DFT results

DFT (LDA) predicts that SnGe$_3$Te$_4$ (space group Pm, #6) (remark: doubtful: the gap is so narrow that the bands may be crossed or inverted) has a calculated energy gap of 0.07 eV.
DFT-PBEsol predicts that SnMg$_2$SiAs$_4$ (space group I$\bar{4}$, #82) (under biaxial strain of -1% in the (110) plane) has a lattice constant c of 11.18 angstrom, a D$_{calc}$ of 4.089 g/cc, an average nearest-neighbor distance ⟨d$_{NN}$⟩ of 2.447 angstrom, a shortest Mg–X distance (X in the first shell) of 2.587 angstrom, a maximum first-shell Mg–neighbour separation r$_{max}$ of 2.633 angstrom and an ε$_⊥$ (normal to the (110) plane) of 0.914 %.
Stillinger-Weber (force field) predicts that Cd$_2$SSe (space group P$\bar{4}$m2, #115) has a G$_{Hill}$ of 35.89 GPa, a Hill-averaged Young's modulus of 89.03 GPa, a single-crystal elastic constant C11 of 107.6 GPa, a single-crystal elastic constant C12 of 26.49 GPa, a single-crystal elastic constant C13 of 37.38 GPa and a single-crystal elastic constant C33 of 96.95 GPa.
DFT-PBEsol gives NbTa$_5$ (space group Pmm2, #25) a D$_{calc}$ of 15.38 g/cc, an average nearest-neighbor distance ⟨d$_{NN}$⟩ of 2.690 angstrom, a lattice constant a of 2.690 angstrom, a cell length b of 4.808 angstrom, a lattice constant c of 8.330 angstrom and a mean distance between the Ta site and its first-shell neighbors of 2.974 angstrom.
DFT-PBE predicts that Cu$_2$CoTi (space group P4mm, #99) has a mean Fermi velocity ⟨v$_F$⟩ of 2.703 10⁵ m/s.
DFT-PBE gives ZnCdMgTe$_3$ (space group P3m1, #156) (under biaxial strain of +1% in the (0001) plane) an atomic volume of 33.8 Å3/atom.
DFT-PBE predicts that InBSeF$_4$ (space group F$\bar{4}$3m, #216) (remark: doubtful) has a lowest optical-branch frequency at the BZ center (negative for an imaginary mode) of -42.56 1/cm.
WC predicts that NbTi$_3$Li$_2$O$_8$ (space group R$\bar{3}$m, #166) has a DOS within ~0.4 eV of E$_F$ of 0.415 states/eV per atom.